Computed values

GaAlAsBi in R3m, biaxial ε∥ = +0.5%, (112̄0) plane by DFT-PBE => lattice constant c 21.29 Å, density 5.515 g/cm³, mean distance to the nearest neighbour 2.573 Å, shortest distance from Al to its first shell of neighbours 2.491 Å, longest distance from Al to its first shell of neighbours 2.713 Å, strain normal to the (11-20) plane -0.341 %